| crystal | case | functional | remark | result |
|---|---|---|---|---|
| ($\bar{1}$11) face of monoclinic-phase HfO$_2$ hydroxylated to 2.3 terminal and 2.3 bridging OH nm⁻² with 2.3 coadsorbed H$_2$O nm⁻² | N atom (in C8H26N4Zr; bonded to 2 C and Zr; one of 2 alike) of reacted Zr(NMe2)4 (turned into C8H26N4Zr (with H2 from the slab, on O)), adsorbed at an areal density of 0.76/nm² | r2SCAN on r2SCAN+rVV10 geometries | other products may be lower | ground-state Bader charge of N -1.29 e; Bader charge on N in the core-hole state, including the charge of the hole -1.21 e; adsorbate Bader electron gain in the core-hole state (overstates charge transfer) 0.14 |
| an extra N atom in amorphous Ta50Si20N30 | in one cell, at the most stable site, with nearby atoms Ta 1.95, Ta 2.08, Ta 2.16, Ta 2.17 Å away | r²SCAN | a learned potential made the glass | net Bader charge of the nitrogen atom -1.57 e; estimated partial volume per N atom 2.1 Å^3; largest shift in a host atom's position (one tantalum atom) 1.21 angstrom |
| W(110)/a-Al$_2$O$_3$/W(110) (+6.2 O/nm²) | added N atom (bonded to 1 Al at 1.84 Å and 3 W at 2.04 to 2.13 Å; 1.2 Å outside the electrode's outer plane) at N on O's site (1.2 Å outside the electrode's outer plane) in a stack | r²SCAN | one small model of the interface; the stack has a lower, rebuilt form | ground-state Bader charge of N -1.75 e |
| adsorbate-free cubic-phase TaN(100) with structural distortion | N atom (bonded to H, C and N, and to Ta of the surface) of intact adsorbed benzotriazole, adsorbed at an areal density of 0.65/nm² | r2SCAN on r2SCAN+rVV10 geometries | the thin slab distorts; the surface is metastable, as it has a lower form | ground-state Bader charge of N -0.89 e; Bader charge on N in the core-hole state, including the charge of the hole -0.98 e; adsorbate Bader electron gain in the core-hole state (overstates charge transfer) 0.61 |
| Ru(0001), with a quarter layer of O in hcp hollows (2×2) | N atom (bonded to H and 2 C, and to Ru of the surface; donating an H bond to O) of intact adsorbed HNEt2, coverage 0.99 per nm² | r2SCAN on r2SCAN+rVV10 geometries | - | ground-state Bader charge of N -1.12 e; Bader charge on N in the core-hole state, including the charge of the hole -1.19 e; adsorbate Bader electron gain in the core-hole state (overstates charge transfer) 0.38 |
| amorphous SiO2 with 4.1 OH per nm² | N atom (in C2H8NSi; bonded to H, C and Si; accepting an H bond from O) of the adsorbed product of the step O-SiH2(NEt2)* → O-SiH2(NHEt)* + CH2=CH2 (earlier: SiH2(NEt2)2 binds at O-H and loses NEt2 as HNEt2), coverage 0.69 per nm² | r2SCAN on r2SCAN+rVV10 geometries | one small patch, and a learned potential made the glass; the surface is metastable, as it has a lower form; the product may have lower forms | ground-state Bader charge of N -1.56 e; Bader charge on N in the core-hole state, including the charge of the hole -1.37 e; adsorbate Bader electron gain in the core-hole state (overstates charge transfer) 0.14 |
| clean (10$\bar{1}$0)-oriented GaN surface | surface N atom (bonded to H and 3 Ga; level with the adsorbate-free surface's top heavy atom) beside the adsorbed product of the step N2H4 → NHNH2* + H* (N2H4 dissociates at a bond to H), adsorbed at an areal density of 1.01/nm² | r2SCAN on r2SCAN+rVV10 geometries | the product may have lower forms | ground-state Bader charge of N -1.49 e; Bader charge on N in the core-hole state, including the charge of the hole -1.32 e |
| bare α-Al$_2$O$_3$ (0001) substrate | N atom (bonded to 2 C and Ta) of intact adsorbed Ta(NtBu)(NEt2)3, adsorbed at an areal density of 0.73/nm² | r2SCAN on r2SCAN+rVV10 geometries | partly dissociated, with a bond stretched by over 18% | ground-state Bader charge of N -1.19 e; Bader charge on N in the core-hole state, including the charge of the hole -1.15 e; adsorbate Bader electron gain in the core-hole state (overstates charge transfer) 0.15 |
| clean (100)-oriented TiN surface | N atom (in C2H6N; bonded to 2 C, and to Ti of the surface) of the adsorbed product of the step SiH(NMe2)3 → SiH(NMe2)2* + NMe2*, adsorbed at an areal density of 0.86/nm² | r2SCAN on r2SCAN+rVV10 geometries | the program warned about the relaxation's electronic state; the product may have lower forms | ground-state Bader charge of N -1.23 e; Bader charge on N in the core-hole state, including the charge of the hole -1.19 e; adsorbate Bader electron gain in the core-hole state (overstates charge transfer) 0.56 |
| aluminium nitride (AlN) | zirconium–zinc defect pair (Zr$_\text{Al}$–Zn$_\text{Al}$), in the q = 0 charge state | r²SCAN | - | net atomic charge from Bader analysis for one N atom 1.3 Å from the center of the defect -2.03 e; net atomic charge from Bader analysis for one N atom 2.2 Å from the center of the defect -2.21 e; avg. Bader charge (2 N sites, 2.5 Å from defect center) -2.25 e; avg. Bader charge (2 N sites, 3.2 Å from defect center) -2.21 e; net atomic charge from Bader analysis for one N atom 3.4 Å from the center of the defect -2.25 e; avg. Bader charge (2 Al sites, 3.9 Å from defect center) 2.42 e |
| Si(100)-(2×1) with one OH and one H coadsorbed on each dimer in a non-alternating arrangement along the row | N atom (in a molecule with no bond to the surface; bonded to 2 C; accepting an H bond from O) of intact adsorbed imidazole, adsorbed at an areal density of 0.85/nm² | r2SCAN on r2SCAN+rVV10 geometries | the surface is metastable, as it has a lower form | ground-state Bader charge of N -1.30 e; Bader charge on N in the core-hole state, including the charge of the hole -1.16 e; adsorbate Bader electron gain in the core-hole state (overstates charge transfer) 0.12 |